First-principles data

## monoclinic HfO2 (P2_1/c), N-Sr pair (NO–SrHf), charge +2, spin 1/2, on the O site with 3 Hf at a mean 2.08 Å, about C1 symmetry, nucleus: Hf with 7 O at 2.03 to 2.36 Å, 3.24 Å from the atom with the most spin
PBEsol on HSE06 geometries results
net spin on the atom (in its Voronoi cell): 0.013 electrons

## 4H-SiC (P63mc), interstitial Si, 4H polytype, charge +1, spin 1/2, about C1 symmetry, nucleus: Si with 4 C at 1.82 to 2.03 Å and 1 Si at 2.35 Å, 3.43 Å from the atom with the most spin
PBEsol on HSE06 geometries results
remark: this charge is never the stable one; probably depends on the cell's size; sensitive to the k-mesh
net spin on the atom (in its Voronoi cell): 0.059 electrons